Computed values

According to HSE06, a neutral Zn interstitial in CaZnPH (R-3m) (32-atom cell) has a calculated widest gap near the Fermi level of 0.703 eV and a calculated gap between filled and empty levels of 0.703 eV.
According to r2SCAN, Zr substituting for Y in YS2 (C2/m) (1 in 8) has a calculated widest gap near the Fermi level of 1.662 eV and a calculated gap between filled and empty levels of 0.055 eV.
At the HSE06+D3(BJ) level, a neutral chlorine vacancy defect (Vac_Cl) (site 1 of 2) in LaHCl2 (R3m, rhombohedral) (28-atom host supercell) shows a calculated widest gap near the Fermi level of 3.679 eV, a calculated gap between filled and empty levels of 1.344 eV, a net spin moment of the cell of 1 μB and a largest spin moment on one atom of 0.053 μB.
According to HSE06, a 2D form of Li2HfCl6 has a calculated widest gap near the Fermi level of 5.705 eV and a calculated gap between filled and empty levels of 5.705 eV.
At the r2SCANh level, Fr2MgH4 (I4/mmm, tetragonal) shows a calculated widest gap near the Fermi level of 3.833 eV and a calculated gap between filled and empty levels of 3.833 eV.
At the GW (G0W0 from r2SCAN) level, AsNbO4 (P21) shows a calculated widest gap near the Fermi level of 4.884 eV and a calculated gap between filled and empty levels of 4.884 eV.
According to HSE06, ZrVO4 (C2/m, monoclinic) has a calculated widest gap near the Fermi level of 3.040 eV, a calculated gap between filled and empty levels of 3.040 eV and a largest spin moment on one atom of 0.792 μB.
At the r2SCAN+D3(BJ)-ATM level, Ag2CdSnS2Se2 (Fmm2, orthorhombic) shows a calculated widest gap near the Fermi level of 0.347 eV and a calculated gap between filled and empty levels of 0.347 eV.
According to HSE06, arsenic on the phosphorus site (As_P) in GaAl2PSb2 (Cm, monoclinic) (1 out of 6) has a calculated widest gap near the Fermi level of 1.369 eV and a calculated gap between filled and empty levels of 1.369 eV.
At the HSE06 level, InGa2AlP4 (P3m1) shows a calculated widest gap near the Fermi level of 1.889 eV and a calculated gap between filled and empty levels of 1.889 eV.
At the HSE06 level, aluminum on the zinc site (Al_Zn) (site 3 of 3) in ScZn3InO6 (R3m, rhombohedral) (1 out of 9) shows a calculated widest gap near the Fermi level of 3.073 eV and a calculated gap between filled and empty levels of 0.000 eV.
At the HSE06 level, Sr2LaTaO6 (P2_1/c, monoclinic) shows a calculated widest gap near the Fermi level of 5.342 eV and a calculated gap between filled and empty levels of 5.342 eV.